DFT results

compound & functional & remark & standard deviation over sites beside voids of the lowest single-hop barrier (charge 0, O2 moves to another place) [eV] \\
\hline
interstitially incorporated O$_2$ molecule in amorphous-phase InGaZnO$_4$ & HSE06 hybrid DFT & a learned potential made the glass; not checked against measurements; it may sooner change its charge at most sites; a lower hop is often missed; one hop doesn't show how mobile it is; the sites that gave a value needn't be typical & 0.81 \\